First-principles data

* atomic Rh adsorbed on Al/Rh-terminated RhAl(110): rev-vdW-DF2 shortest bond from adsorbate Rh to surface Al 2.32 Å, shortest bond from adsorbate Rh to surface Rh 2.76 Å